Computed values

PBEsol on r2SCAN geometries run on VN [P-6m2, #187], Co diffusion via vacancies, on V's site, paired with a vacancy of V (remark: the same calculation in r2SCAN missed its lab check) finished: diffusion activation energy at constant vacancy concentration = 2.14 eV
r2SCAN run on alpha-quartz SiO2, Li interstitial paired with N at the O position, charge 0 finished: net atomic charge from Bader analysis for one O atom 3.2 Å from the center of the defect = -1.62 e, mean Bader charge per atom for 2 Si atoms lying 3.4 Å from the defect center = 3.23 e, net atomic charge from Bader analysis for one O atom 3.6 Å from the center of the defect = -1.62 e, net atomic charge from Bader analysis for one Si atom 3.6 Å from the center of the defect = 3.23 e, net atomic charge from Bader analysis for one O atom 3.8 Å from the center of the defect = -1.62 e
scalar-relativistic PBE0 run on an isolated pair of neutral Sr and Te atoms, lowest electronic state found, classical scattering by the repulsive part of the potential, by centre-of-mass energy (remark: not checked against measurements) finished: MTCS at 100 eV = 5.72 Å², MTCS at 300 eV = 3.46 Å², MTCS at 1000 eV = 1.87 Å², MTCS at 3000 eV = 0.988 Å²
LDA run on MgO in the rock-salt structure, (001) film at +1% biaxial strain, space group I4/mmm, pseudocubic axes a ≤ b, single domain at 0 K and fixed strain (remark: not checked against measurements; r2SCAN+rVV10 misses the rise in permittivity seen in real (Be,Mg)O films) finished: Tr(ε_static)/3 = 9.91, out-of-plane ε(0) = 8.65, εa(0) = 10.5, static relative permittivity along the b axis = 10.5, εc(0) = 8.65